Simulation summary

Q: What does r²SCAN give for iridium in Fm-3m ((111)[11-2] shear at a constant hydrostatic pressure of 8 GPa, other stress components relaxed, stress and strain relative to the hydrostatic state) (remark: not checked against measurements; approximate; only a few wavevectors were tested)?
A: The true stress at the onset of the first instability (soft phonon mode) is 19.8 GPa and the engineering shear strain γ at first instability is 11.2 %.